ordered RbI0.8Cl0.2 (No. 71) by r2SCAN+rVV10 shifted to the HSE06 gap -> threshold energy for direct absorption of 1 per micrometer 4.96 eV, calculated absorption edge offset above E_g 0.06 eV, threshold energy for direct absorption of 10 per micrometer 5.91 eV, direct absorption coefficient at 589 nm 0.00 per μm, η_max of an ideal 0.5 μm thick solar cell (direct transitions only) 0.0 %
CaAlF5 (P212121) by r2SCAN shifted to the HSE06 gap -> threshold energy for direct absorption of 1 per micrometer 10.06 eV, calculated absorption edge offset above E_g 0.21 eV, threshold energy for direct absorption of 10 per micrometer 10.90 eV, direct absorption coefficient at 589 nm 0.00 per μm, η_max of an ideal 0.5 μm thick solar cell (direct transitions only) 0.0 %
TbMoO4F (P21/c) by r2SCAN shifted to the HSE06 gap (remark: 4f levels left out) -> threshold energy for direct absorption of 1 per micrometer 5.40 eV, calculated absorption edge offset above E_g 0.12 eV, threshold energy for direct absorption of 10 per micrometer 5.47 eV, direct absorption coefficient at 589 nm 0.00 per μm, η_max of an ideal 0.5 μm thick solar cell (direct transitions only) 0.0 %
Rb2(SH)I (P21/m) by r2SCAN+rVV10 shifted to the HSE06 gap -> threshold energy for direct absorption of 1 per micrometer 4.60 eV, calculated absorption edge offset above E_g 0.07 eV, threshold energy for direct absorption of 10 per micrometer 5.41 eV, direct absorption coefficient at 589 nm 0.00 per μm, η_max of an ideal 0.5 μm thick solar cell (direct transitions only) 0.0 %
La2AlCrO6 (No. 12) by r2SCAN+U shifted to the HSE06 gap -> threshold energy for direct absorption of 1 per micrometer 5.07 eV, calculated absorption edge offset above E_g 0.59 eV, threshold energy for direct absorption of 10 per micrometer 5.49 eV, direct absorption coefficient at 589 nm 0.00 per μm, η_max of an ideal 0.5 μm thick solar cell (direct transitions only) 0.0 %
Zn(H2SO4)2(HSO4)2 (No. 14) by r2SCAN+rVV10 shifted to the HSE06 gap -> threshold energy for direct absorption of 1 per micrometer 8.50 eV, calculated absorption edge offset above E_g 0.74 eV, threshold energy for direct absorption of 10 per micrometer 9.07 eV, direct absorption coefficient at 589 nm 0.00 per μm, η_max of an ideal 0.5 μm thick solar cell (direct transitions only) 0.0 %
EuGa3(BO3)4 (No. 5) by r2SCAN shifted to the HSE06 gap -> threshold energy for direct absorption of 1 per micrometer 2.86 eV, calculated absorption edge offset above E_g 0.06 eV, threshold energy for direct absorption of 10 per micrometer 2.92 eV, direct absorption coefficient at 589 nm 0.00 per μm, η_max of an ideal 0.5 μm thick solar cell (direct transitions only) 6.1 %
P3BrCl14 (I4/m) by r2SCAN+rVV10 shifted to the HSE06 gap -> threshold energy for direct absorption of 1 per micrometer 2.94 eV, calculated absorption edge offset above E_g 0.10 eV, threshold energy for direct absorption of 10 per micrometer 2.99 eV, direct absorption coefficient at 589 nm 0.00 per μm, η_max of an ideal 0.5 μm thick solar cell (direct transitions only) 4.8 %
lutetium bromide (No. 12) by r2SCAN+rVV10 shifted to the HSE06 gap -> threshold energy for direct absorption of 1 per micrometer 5.46 eV, calculated absorption edge offset above E_g 0.42 eV, threshold energy for direct absorption of 10 per micrometer 5.69 eV, direct absorption coefficient at 589 nm 0.00 per μm, η_max of an ideal 0.5 μm thick solar cell (direct transitions only) 0.0 %
C22H25NO5S (No. 1) by r2SCAN+rVV10 shifted to the HSE06 gap -> threshold energy for direct absorption of 1 per micrometer 4.70 eV, calculated absorption edge offset above E_g 0.00 eV, threshold energy for direct absorption of 10 per micrometer 4.75 eV, direct absorption coefficient at 589 nm 0.00 per μm, η_max of an ideal 0.5 μm thick solar cell (direct transitions only) 0.0 %
GdPtF7 (No. 14) by r2SCAN shifted to the HSE06 gap -> threshold energy for direct absorption of 1 per micrometer 4.87 eV, calculated absorption edge offset above E_g 0.19 eV, threshold energy for direct absorption of 10 per micrometer 6.58 eV, direct absorption coefficient at 589 nm 0.00 per μm, η_max of an ideal 0.5 μm thick solar cell (direct transitions only) 0.0 %
KNaLaCl5 (No. 15) by r2SCAN+rVV10 shifted to the HSE06 gap -> threshold energy for direct absorption of 1 per micrometer 6.17 eV, calculated absorption edge offset above E_g 0.04 eV, threshold energy for direct absorption of 10 per micrometer 6.40 eV, direct absorption coefficient at 589 nm 0.00 per μm, η_max of an ideal 0.5 μm thick solar cell (direct transitions only) 0.0 %
C18H12BrNO3 (P1) by r2SCAN+rVV10 shifted to the HSE06 gap -> threshold energy for direct absorption of 1 per micrometer 3.28 eV, calculated absorption edge offset above E_g 0.04 eV, threshold energy for direct absorption of 10 per micrometer 3.99 eV, direct absorption coefficient at 589 nm 0.00 per μm, η_max of an ideal 0.5 μm thick solar cell (direct transitions only) 1.3 %
ScHfTaO6 (No. 102) by r2SCAN shifted to the HSE06 gap -> threshold energy for direct absorption of 1 per micrometer 5.68 eV, calculated absorption edge offset above E_g 0.57 eV, threshold energy for direct absorption of 10 per micrometer 5.73 eV, direct absorption coefficient at 589 nm 0.00 per μm, η_max of an ideal 0.5 μm thick solar cell (direct transitions only) 0.0 %
HfBr2Cl6 (No. 15) by r2SCAN+rVV10 shifted to the HSE06 gap -> threshold energy for direct absorption of 1 per micrometer 3.90 eV, calculated absorption edge offset above E_g 0.39 eV, threshold energy for direct absorption of 10 per micrometer 3.98 eV, direct absorption coefficient at 589 nm 0.00 per μm, η_max of an ideal 0.5 μm thick solar cell (direct transitions only) 0.4 %
C10H13NO3 (P-1) by r2SCAN+rVV10 shifted to the HSE06 gap -> threshold energy for direct absorption of 1 per micrometer 3.36 eV, calculated absorption edge offset above E_g 0.09 eV, threshold energy for direct absorption of 10 per micrometer 3.43 eV, direct absorption coefficient at 589 nm 0.00 per μm, η_max of an ideal 0.5 μm thick solar cell (direct transitions only) 1.8 %
C6H24Br2N4O2 (No. 14) by r2SCAN+rVV10 shifted to the HSE06 gap -> threshold energy for direct absorption of 1 per micrometer 6.30 eV, calculated absorption edge offset above E_g 0.27 eV, threshold energy for direct absorption of 10 per micrometer 6.82 eV, direct absorption coefficient at 589 nm 0.00 per μm, η_max of an ideal 0.5 μm thick solar cell (direct transitions only) 0.0 %
KRaSiO3(OH) (No. 4) by r2SCAN shifted to the HSE06 gap -> threshold energy for direct absorption of 1 per micrometer 6.15 eV, calculated absorption edge offset above E_g 0.76 eV, threshold energy for direct absorption of 10 per micrometer 7.08 eV, direct absorption coefficient at 589 nm 0.00 per μm, η_max of an ideal 0.5 μm thick solar cell (direct transitions only) 0.0 %
Rb2Si2S5 (No. 15) by r2SCAN+rVV10 shifted to the HSE06 gap -> threshold energy for direct absorption of 1 per micrometer 4.64 eV, calculated absorption edge offset above E_g 0.26 eV, threshold energy for direct absorption of 10 per micrometer 5.03 eV, direct absorption coefficient at 589 nm 0.00 per μm, η_max of an ideal 0.5 μm thick solar cell (direct transitions only) 0.0 %
KLuP2S6 (No. 2) by r2SCAN shifted to the HSE06 gap -> threshold energy for direct absorption of 1 per micrometer 3.77 eV, calculated absorption edge offset above E_g 0.14 eV, threshold energy for direct absorption of 10 per micrometer 4.19 eV, direct absorption coefficient at 589 nm 0.00 per μm, η_max of an ideal 0.5 μm thick solar cell (direct transitions only) 0.4 %
C10H10Br2N2O3 (P-1) by r2SCAN+rVV10 shifted to the HSE06 gap -> threshold energy for direct absorption of 1 per micrometer 4.29 eV, calculated absorption edge offset above E_g 0.16 eV, threshold energy for direct absorption of 10 per micrometer 4.29 eV, direct absorption coefficient at 589 nm 0.00 per μm, η_max of an ideal 0.5 μm thick solar cell (direct transitions only) 0.0 %
ZnSn(SO4)2 (No. 148) by r2SCAN shifted to the HSE06 gap -> threshold energy for direct absorption of 1 per micrometer 6.15 eV, calculated absorption edge offset above E_g 0.56 eV, threshold energy for direct absorption of 10 per micrometer 6.29 eV, direct absorption coefficient at 589 nm 0.00 per μm, η_max of an ideal 0.5 μm thick solar cell (direct transitions only) 0.0 %
RbAgAl2Br8 (No. 147) by r2SCAN+rVV10 shifted to the HSE06 gap -> threshold energy for direct absorption of 1 per micrometer 5.27 eV, calculated absorption edge offset above E_g 0.82 eV, threshold energy for direct absorption of 10 per micrometer 5.93 eV, direct absorption coefficient at 589 nm 0.00 per μm, η_max of an ideal 0.5 μm thick solar cell (direct transitions only) 0.0 %
Na2HgS2 (No. 61) by r2SCAN shifted to the HSE06 gap -> threshold energy for direct absorption of 1 per micrometer 3.64 eV, calculated absorption edge offset above E_g 0.35 eV, threshold energy for direct absorption of 10 per micrometer 4.04 eV, direct absorption coefficient at 589 nm 0.00 per μm, η_max of an ideal 0.5 μm thick solar cell (direct transitions only) 1.0 %
SrCo2(AsO4)2 (No. 2) by r2SCAN+U shifted to the HSE06 gap -> threshold energy for direct absorption of 1 per micrometer 4.52 eV, calculated absorption edge offset above E_g 0.46 eV, threshold energy for direct absorption of 10 per micrometer 5.64 eV, direct absorption coefficient at 589 nm 0.00 per μm, η_max of an ideal 0.5 μm thick solar cell (direct transitions only) 0.0 %
C7H7N3O6 (No. 2) by r2SCAN+rVV10 shifted to the HSE06 gap -> threshold energy for direct absorption of 1 per micrometer 3.42 eV, calculated absorption edge offset above E_g 0.02 eV, threshold energy for direct absorption of 10 per micrometer 3.57 eV, direct absorption coefficient at 589 nm 0.00 per μm, η_max of an ideal 0.5 μm thick solar cell (direct transitions only) 1.6 %
CsSiBO4 (No. 33) by r2SCAN shifted to the HSE06 gap -> threshold energy for direct absorption of 1 per micrometer 7.85 eV, calculated absorption edge offset above E_g 0.69 eV, threshold energy for direct absorption of 10 per micrometer 8.76 eV, direct absorption coefficient at 589 nm 0.00 per μm, η_max of an ideal 0.5 μm thick solar cell (direct transitions only) 0.0 %
MgPtNpO6 (No. 163) by r2SCAN shifted to the HSE06 gap -> threshold energy for direct absorption of 1 per micrometer 3.40 eV, calculated absorption edge offset above E_g 0.29 eV, threshold energy for direct absorption of 10 per micrometer 3.52 eV, direct absorption coefficient at 589 nm 0.00 per μm, η_max of an ideal 0.5 μm thick solar cell (direct transitions only) 1.7 %
Sr2CuF6 (I4/mmm) by r2SCAN shifted to the HSE06 gap -> threshold energy for direct absorption of 1 per micrometer 4.24 eV, calculated absorption edge offset above E_g 0.58 eV, threshold energy for direct absorption of 10 per micrometer 4.29 eV, direct absorption coefficient at 589 nm 0.00 per μm, η_max of an ideal 0.5 μm thick solar cell (direct transitions only) 0.0 %
Pb3O2(SO3) (No. 36) by r2SCAN+rVV10 shifted to the HSE06 gap -> threshold energy for direct absorption of 1 per micrometer 3.74 eV, calculated absorption edge offset above E_g 0.05 eV, threshold energy for direct absorption of 10 per micrometer 4.16 eV, direct absorption coefficient at 589 nm 0.00 per μm, η_max of an ideal 0.5 μm thick solar cell (direct transitions only) 0.4 %
C2H8NCl (P21/m) by r2SCAN+rVV10 shifted to the HSE06 gap -> threshold energy for direct absorption of 1 per micrometer 7.16 eV, calculated absorption edge offset above E_g 0.03 eV, threshold energy for direct absorption of 10 per micrometer 7.55 eV, direct absorption coefficient at 589 nm 0.00 per μm, η_max of an ideal 0.5 μm thick solar cell (direct transitions only) 0.0 %
K2TlGaBr4 (No. 10) by r2SCAN+rVV10 shifted to the HSE06 gap -> threshold energy for direct absorption of 1 per micrometer 4.02 eV, calculated absorption edge offset above E_g 0.12 eV, threshold energy for direct absorption of 10 per micrometer 4.59 eV, direct absorption coefficient at 589 nm 0.00 per μm, η_max of an ideal 0.5 μm thick solar cell (direct transitions only) 0.0 %